Simulation summary

β-Si3N4, pair made of Hf replacing Si and C replacing Si, charge -1, spin 1/2, about Cs symmetry, nucleus: Si with 4 N at 1.73 to 1.74 Å, 2.65 Å from the atom with the most spin, mean of 2 alike / PBEsol on HSE06 geometries (remark: the isotropic part lacks core polarization) / isotropic ²⁹Si hyperfine parameter A_iso -29.1 MHz / anisotropic HF interaction constant b for ²⁹Si (defined by A∥ = a + 2b) -1.92 MHz